Simulation summary

r2SCAN predicts that nitrogen on the carbon site (N_C) in titanium niobium carbide (Ti₄NbC₄) in I4/m, tetragonal (substitution level 1/16) has an electronic density of states near the Fermi level (within about 0.4 eV) of 0.361 states/eV per atom.

PBEsol gives a neutral vacancy on the chlorine sublattice (V_Cl) (site 1 of 3) in Sr₆CSeCl₆ in P4/mmm, tetragonal (supercell of 28 atoms) a total spin magnetic moment of the cell of 1.073 Bohr magnetons and a max. atomic spin moment ms of 0.030 Bohr magnetons.

r2SCAN predicts that aluminum on the platinum site (Al_Pt) in Ca-Pt-Ga compound Ca₃Pt₂Ga₄ in C2/m, monoclinic (substitution level 1/6) has a substitution energy E_sub of 1.63 eV.

r2SCAN+D3(BJ) predicts that neutral helium in an interstitial position (Heᵢ) in hcp Ba (supercell of 36 atoms) has an electronic density of states near the Fermi level (within about 0.4 eV) of 1.708 states/eV per atom.

MACE-MPA-0 (machine-learned potential) gives the Ti-Co compound Ti₅Co₇ in P-3m1, trigonal a bulk modulus of 170 GPa.

HSE06+BSE gives Ca3V2O8 in C2/m a binding energy of the first direct exciton of 1.813 eV, a lowest dipole-allowed exciton energy of 3.968 eV and a n_BSE(589 nm) of 2.028. As measured, Ca3V2O8 (R3c) has a refractive index of 1.89 (single crystal, about 2% Nd).

vdW-DF3-opt2 predicts that barium magnesium germanide (Ba₃MgGe₂) in Ibam, orthorhombic (remark: doubtful: the gap is so narrow that the bands may be crossed or inverted) has a calculated minimum direct band gap of 0.030 eV.

PBEsol gives the Ni-Ag-Cu compound NiAgCu₂ in I4/mmm, tetragonal an electronic density of states near the Fermi level (within about 0.4 eV) of 0.651 states/eV per atom.

SCAN predicts that a neutral vacancy on the palladium sublattice (V_Pd) in Rh-Pd-Sn compound Rh₂PdSn in I4/mmm, tetragonal (supercell of 32 atoms) has an electronic density of states near the Fermi level (within about 0.4 eV) of 1.012 states/eV per atom.

HSE06 predicts that the (101) surface of CsHS in I4/m (18.0 Å film) has an ionization energy of 5.08 eV.

rev-vdW-DF2 predicts that W3S5Te in Cm (remark: doubtful) has an average electron effective mass of 0.53 m₀.

r2SCAN predicts that sodium on the copper site (Na_Cu) (site 2 of 2) in famatinite-type Cu₃SbSe₄ (substitution level 1/12) has a lattice parameter along the a axis of 5.692 Å, a unit-cell parameter c of 11.47 Å, a ⟨dNN⟩ (dopant site, 4-fold coordination) of 2.705 Å and a volumetric strain based on volume per atom of 2.560 %.

HSEsol+SOC predicts that the (1 0 0) surface of Sn-Hg-Bi compound Sn₂HgBi₂ in P4/mbm, tetragonal (8.6-Å-thick slab) has an E_vac − EF of 4.21 eV.

HSEsol predicts that antimony on the tellurium site (Sb_Te) in Ra₂TeF₂ in I4/mmm, tetragonal (substitution level 1/5) (remark: doubtful: the cell's symmetry or starting geometry may have kept it from a lower structure) has a calculated HOMO-LUMO energy gap ΔEHL of 0.000 eV.

PET-OMat-S (machine-learned potential) gives the Ir-Ni compound Ir₃Ni in P4/mmm, tetragonal a lowest optical phonon frequency at Γ (imaginary shown as negative) of 99.66 1/cm.

PBEsol gives lanthanum aluminum sulfide (La₃AlS₆) in R3, rhombohedral a θD from elastic constants of 249.5 K.